r2SCAN+rVV10 predicts that a vacuum-separated ZrO$_{2}$ (011) slab containing 8 cation planes and constructed from the non-centrosymmetric orthorhombic structure (space group Pca2_1) (polar axis c, with 1 × (F⁻ added on the positive face and O replaced by F on the negative face) per 38 Å² cell) (remark: not checked against measurements; rough, as the bare film leaves this phase) has an energy change relative to the clean slab per surface charge pair added, with HF uptake and H$_{2}$O release (negative if favourable) of -2.103 eV.
one-shot HSE06 on r2SCAN+rVV10 orbitals and geometries gives a cubic-derived (Fm-3m) HfO$_{2}$ (110) film with 8 layers of metal ions and vacuum on both sides (with 2 H2O taken up on each face per 36 Å² cell) (remark: the same calculation in r2SCAN+rVV10 missed its lab check; the film left that phase as it relaxed, and what it became depends on the search; rough, as the bare film leaves this phase) an E$_{ads}$ per H$_{2}$O on the clean slab (negative if exothermic) of -1.807 eV.